First-principles data

* copper containing dissolved molybdenum at 750 kelvin: r²SCAN GB segregation free energy -0.431 eV, ΔE_seg (deepest site) -0.563 eV, solute relaxation volume 5.629 Å3
* Zr5Si3/diamond(111) metal-semiconductor junction: r²SCAN interfacial energy γ 2.82 J m⁻²
* F-43m AlAs(100) on F-43m BeTe(100), fit 2: r2SCAN+rVV10 with HSE06 band edges (remark: this method missed its lab check) CBO (AlAs relative to BeTe) -1.03 eV
* cubic germanium telluride (110)/tetragonal barium ditelluride (101) interface: r2SCAN+rVV10 with HSE06 band edges VBO (GeTe relative to BaTe2) 0.25 eV, CBO (GeTe relative to BaTe2) -0.55 eV
* Ti-ended titanium diboride (0001)/scandium trialuminide (111) interface: r2SCAN+rVV10 interfacial work of separation 3.87 J m⁻², work of adhesion (capped at twice the metal surface energy) 3.00 J m⁻², equilibrium contact angle 0 °, equilibrium interfacial distance d0 2.41 Å
* a-Ta0.8Ba0.2O2.2/4H-SiC: dielectric-dependent PBE0 (remark: a learned potential made the glass) computed insulator bandgap Eg 5.702 eV
* β-Al1.25Ga0.75O3–β-Al1.25In0.25Ga0.5O3 heterointerface on a (010) β-Al1.25In0.25Ga0.5O3 substrate: a dielectric-dependent hybrid + SOC (remark: this method failed a lab check: barrier for holes) VBO (β-Al1.25Ga0.75O3 relative to β-Al1.25In0.25Ga0.5O3) 0.073 eV
* tetragonal barium molybdate (001) with a tantalum nitride (10-10) (P-6m2) overlayer: r2SCAN+rVV10 (remark: this method failed a lab check: work of separation) interfacial work of separation 0.35 J m⁻²